DFT results

## gaseous MoF5(NHtBu)⁻, doublet, anion of: (tert-butylamido)pentafluoromolybdenum
ωB97X-D3(BJ) results
largest F-Mo-N angle: 176 degrees

## gaseous MoF5(NH2)⁻, doublet, anion of: amidopentafluoromolybdenum
ωB97X-D3(BJ) results
largest F-Mo-N angle: 180 degrees